First-principles data

## pristine (0001) facet of α-phase Al2O3, surface Al atom (bonded to 3 O, and to N of the adsorbate; 0.4 Å above the adsorbate-free surface's top heavy atom; one of 2 alike) beside the adsorbed product of the step Hf(NEtMe)4 → Hf(NEtMe)3* + NEtMe*, adsorption density 0.73 nm⁻²
PBEsol ΔSCF on r²SCAN+rVV10 geometries results
remark: its lab check passed, but had no case like this; the product may have lower forms
ΔEB(Al 2p3/2) relative to the substrate line: -0.47 eV

## bare NiAl (110) substrate, surface Al atom (bonded to 6 Ni and 3 Al, and to C of the adsorbate; 0.1 Å below the adsorbate-free surface's top heavy atom) beside reacted hexafluorobutadiene (split into 2 × F (on Al) and C4F4 (on Al and Ni)), adsorption density 1.08 nm⁻²
PBEsol ΔSCF on r²SCAN+rVV10 geometries results
remark: its lab check passed, but had no case like this; other products may be lower
ΔEB(Al 2p3/2) relative to the substrate line: 0.25 eV